Simulation summary

Sc3In3TiSe8 (space group R-3m), Cd substituting for In, 1 in 6 / DFT (r2SCAN) / length of lattice vector a: 7.705 Å / unit-cell parameter c: 22.22 Å / mean distance between the dopant and its 6 nearest neighbours: 2.962 Å / change in cell volume per atom: -2.174 %
silver tetraiodozincate (Ag2ZnI4) (space group Pmn2_1), iron substituting for zinc (Fe_Zn), substituted fraction x = 1/4 / DFT (r2SCAN) / length of lattice vector a: 9.093 Å / lattice constant b: 7.697 Å / unit-cell parameter c: 7.336 Å / mean distance between the dopant and its 4 nearest neighbours: 2.637 Å / change in cell volume per atom: 0.171 %